NbPS [Immm] | BEEF-vdW | enthalpy of formation: -0.84 eV per atom
BaAl2Se2Te2 [Cccm] | r2SCAN+D3(BJ)-ATM | enthalpy of formation: -1.27 eV per atom